Simulation summary

Crystal, Symmetry, System, measured, Theory, Result
monoclinic Sr3Fe2O5(OH)2·2H2O, C2, -, -, r²SCAN+rVV10, magnetic moment 0.00 μB per atom
trigonal zirconium iridium tin antimonide (ZrIr2Sn2Sb), P3m1, (0001) facet, -, r²SCAN, surface energy 0.73 J/m²
monoclinic lanthanum iron aluminum oxide (La2FeAlO6), P21/c, -, -, r²SCAN+U, volume 11.6 Å³ per atom
hexagonal strontium oxide (SrO), P63/mmc, -, "SrO (Fm-3m): formation enthalpy = -589.1 kJ/mol, or -3.053 eV/atom (298 K)", PBE0, formation energy -2.74 eV per atom
monoclinic RbSbSiS4, P21, -, -, GGA-PBE, density 2.97 g/cm³; energy above competing phases -32 meV/atom; cohesive energy 3.66 eV/atom
monoclinic rubidium manganese scandium telluride (RbMn3ScTe5), P21, -, -, r²SCAN+rVV10, volume 30.3 Å³ per atom
orthorhombic SbF3, Ama2, -, "density = 4.379 g/cm³ (orthorhombic, 294 K)", r²SCAN+D4, density 4.66 g/cm³; energy above competing phases -80 meV/atom
trigonal HfTeSe, P3m1, -, -, r²SCAN, theoretical band gap 0.18 eV